clean TiN(100), reaction Mo(cht)(CO)3 → Mo(cht)(CO)2* + CO* (and then CO leaves to the gas; Mo(cht)(CO)3 = tricarbonyl(cycloheptatriene)molybdenum) at a full inhibitor layer of ethanol (bound by EtOH → C2H5O* + ½ H2; 6.7 per nm²), surface cell area 1.78 nm², p = 10 Pa
functional: transition-state theory on optB88-vdW//r²SCAN+rVV10
remark: not checked against measurements; a higher saddle may lie on the way; from a constrained structure, not a true saddle; its electronic state is in doubt; with estimated vibrations
log10 of the net rate per site in s⁻¹ at 150 °C, ignoring competing reactions: -24.1
log10 of the net rate per site in s⁻¹ at 250 °C, ignoring competing reactions: -20.1
log10 of the net rate per site in s⁻¹ at 350 °C, ignoring competing reactions: -17.4

OH-terminated amorphous HfO2 (6.7 OH nm⁻²), HfCl4 adsorbed on a full inhibitor layer of 1-hexyne (bound by BuCCH + OH* → C6H9* + H2O; 5.0 per nm²), less one molecule per cell,, surface cell area 1.19 nm², p = 10 Pa
functional: transition-state theory on optB88-vdW//r²SCAN+rVV10
remark: not checked against measurements; it binds more strongly between the inhibitors; one patch of a glass that a learned potential made; rates may be too high at low temperature; with estimated vibrations
lg θ_eq for molecular adsorption at 250 °C, with no reactions considered: -5.9

clean ruthenium (0001) surface, reaction Ru(acac)3 → Ru(acac)2* + acac* (Ru(acac)3 = tris(acetylacetonato)ruthenium) at a full inhibitor layer of butanethiol (bound by BuSH → C4H9S* + ½ H2; 5.7 per nm²), surface cell area 1.57 nm², p = 10 Pa
functional: transition-state theory on r²SCAN+rVV10
remark: not checked against measurements; a surface atom is drawn up, over an unknown barrier; from a constrained structure, not a true saddle; with estimated vibrations
log10 of the forward prefactor in s⁻¹ at 250 °C, with the adsorbed state as the initial state: 8.6
log k (base 10, k in s⁻¹) for the surface reaction from the adsorbed state at 250 °C: -57.6

methylated amorphous SiO2 (a model of SiOCH), with 2.8 Si-CH3 and 1.4 OH per nm², reaction O-H* + Mn(EtCp)2 → O-Mn(EtCp)* + EtCpH (Mn(EtCp)2 = bis(ethylcyclopentadienyl)manganese), 1.45 nm² cell
functional: optB88-vdW//r²SCAN+rVV10
remark: r2SCAN+rVV10 missed its lab check on barriers; includes a change of spin, on which the methods differ by about 1 eV; one patch of a glass that a learned potential made; the slab may have a lower form
activation energy from the adsorbed state: 1.28 eV

clean tungsten (110) surface, reaction MoO2(acac)2 → C10H13MoO6* + H* (by C-H scission; MoO2(acac)2 = bis(acetylacetonato)dioxomolybdenum) at a full inhibitor layer of butanethiol (bound by BuSH → C4H9S* + ½ H2; 6.1 per nm²), surface cell area 1.48 nm², p = 10 Pa
functional: transition-state theory on optB88-vdW//r²SCAN+rVV10
remark: not checked against measurements; from a constrained structure, not a true saddle; with estimated vibrations
log k (base 10, k in s⁻¹) for the surface reaction from the adsorbed state at 250 °C: -51.6

clean copper (111) surface, reaction C8H18O3P* + H2O → OctPO3H2 + OH* at a full inhibitor layer of octylphosphonic acid (bound by OctPO3H2 → PC8H18O3* + ½ H2; 5.4 per nm²), surface cell area 1.48 nm², p = 10 Pa
functional: transition-state theory on r²SCAN+rVV10
remark: this method missed its lab check on layers' densities and losses; a higher saddle may lie on the way; an unconfirmed saddle; includes a rearrangement of the surface; other bonds change too; with estimated vibrations
log10 of the net rate per site in s⁻¹ at 150 °C, ignoring competing reactions: -10.0
log10 of the net rate per site in s⁻¹ at 250 °C, ignoring competing reactions: -6.0
log10 of the net rate per site in s⁻¹ at 350 °C, ignoring competing reactions: -3.5
log10 of the net rate per site in s⁻¹ at 450 °C, ignoring competing reactions: -2.5